First-principles data

r2SCAN meta-GGA predicts that an O atom (bonded to 1 In, 1 Ga and 1 Zn; 3.08 Å from the defect) at an O vacancy holding one H (charge -1; as H on metal; the missing O was bonded to 1 In and 3 Zn; nearest metals Zn at 1.7 Å, Zn at 1.9 Å, Zn at 2.6 Å, In at 3.1 Å and Ga at 3.3 Å) in InGaZnO4 (amorphous) (remark: such values missed their lab check; a learned potential made the glass; metals trap two of the electrons, and in HSE06 such forms are almost never as stable as charge +1) has a quadrupole coupling C_Q of ¹⁷O of 4.89 MHz and a field-gradient asymmetry η of 0.34.